LaY₂ScO₆ (R3), calcium-on-yttrium substitution (site 2 of 2), 1/6 substitution by MACE-MPA-0 (machine-learned potential) -> substitutional energy 2.42 eV
ZrOS (P2₁3), nitrogen-on-oxygen substitution, 1/8 substitution by PBE (remark: doubtful: it includes the strain energy of another functional's geometry) -> substitutional energy 4.73 eV
Cd₂Zn₃Se₃Te₂ (Cm), sulfur-on-selenium substitution (next to 4 Zn), 1/9 substitution by PBEsol -> substitutional energy -0.04 eV
B2 IrAl (Pm-3m), Zn substituting for Al, 1 in 16 by PBEsol -> substitutional energy 0.89 eV
InGaAl₂O₆ (R3), silicon-on-indium substitution, 1/4 substitution by PBE -> substitutional energy -0.29 eV
Cs2RbF3 (Fmmm), Se substituting for F (next to 2 Cs and 4 Rb), under -1.2% of biaxial strain in the (110) plane ({100} on the underlying cubic axes), 1 in 15 by r2SCAN -> substitutional energy 4.98 eV
GeSi7 (Pm), P substituting for Si (site 1 of 7), 1 in 28 by PET-MAD-S 1.6 (machine-learned potential) -> substitutional energy -0.04 eV
ReMoO6 (P4/nmm), Ta substituting for Re, 1 in 4 by r2SCAN+SOC (remark: doubtful: it includes the strain energy of another functional's geometry) -> substitutional energy -3.87 eV
TiSiO₄ (C2), bismuth-on-titanium substitution, 1/6 substitution by PBEsol -> substitutional energy 7.64 eV
beta-Si3N4 (P63/m), C substituting for N (site 1 of 2), 1 in 24 by LDA (remark: doubtful: it includes the strain energy of another functional's geometry) -> substitutional energy 4.32 eV
Al5P4As (R3m), S substituting for P (site 1 of 4), 1 in 12 by MACE-MPA-0 (machine-learned potential) -> substitutional energy -0.27 eV
Mg2SiO4 (P-3m1), F substituting for O (site 1 of 2), 1 in 24 by PBE (remark: doubtful: it includes the strain energy of another functional's geometry) -> substitutional energy 2.75 eV
CaNi₂As₂ (I4/mmm), silicon-on-arsenic substitution, 1/10 substitution by PBE -> substitutional energy -0.10 eV
Ti₂HfCN₂ (P3m1), zirconium-on-hafnium substitution, 1/4 substitution by PBE -> substitutional energy 0.22 eV
GaAl₂Sb₃ (Imm2), tin-on-antimony substitution (next to 2 Al and 2 Ga), 1/15 substitution by PBEsol -> substitutional energy 0.83 eV
LaIrSi₃ (I4mm), germanium-on-silicon substitution (5-fold site), 1/15 substitution by r2SCAN -> substitutional energy 0.14 eV